Simulation summary

When a S dopant on an Al site (S(Al)) in intermetallic NiAl [Pm-3m, no. 221] is calculated with PBEsol + defect scattering theory (remark: not checked against measurements; another form has nearly the same energy), the dρ_0/dc (c → 0) is 7.40 μΩ cm per at.%. We ran RPBE + defect scattering theory on W on Al's site in Mo3Al [Pm-3n] (remark: not checked against measurements) and found that its dρ_0/dc (c → 0) is 36.1 μΩ cm per at.%. We ran LAK + defect scattering theory on off-center O on Si's site in MoSi2 [I4/mmm] (remark: not checked against measurements; only the initial slope, as a whole at.% may add far less; may not be converged with the cell's size) and found that its direction-averaged residual resistivity per atomic percent in the dilute limit is 160 μΩ cm per at.%. When off-center O on Si's site in PtSi [Pnma] is calculated with RPBE + defect scattering theory (remark: not checked against measurements; the crystal distorts easily, so it may depend on the cell; may depend on the cell's size), the direction-averaged residual resistivity per atomic percent in the dilute limit is 50.4 μΩ cm per at.%. We ran RPBE + defect scattering theory on a substitutional Te dopant (Te(Rh)) in Rh [Fm-3m, no. 225] and found that its dρ_0/dc (c → 0) is 3.95 μΩ cm per at.%. We ran PBEsol + defect scattering theory on a Cl interstitial (Clᵢ) in calcium silicide (CaSi₂) [R-3m, no. 166] (remark: not checked against measurements; a host atom left its site as it relaxed) and found that its direction-averaged residual resistivity per atomic percent in the dilute limit is 86.2 μΩ cm per at.%. When a Cr dopant on a Sc site (Cr(Sc)) in intermetallic Al₃Sc [Pm-3m, no. 221] is calculated with r²SCAN + defect scattering theory (remark: not checked against measurements), the dρ_0/dc (c → 0) is 13.8 μΩ cm per at.%. When S on Si's site in NiSi [Pnma] is calculated with LAK + defect scattering theory (remark: not checked against measurements), the direction-averaged residual resistivity per atomic percent in the dilute limit is 16.3 μΩ cm per at.%.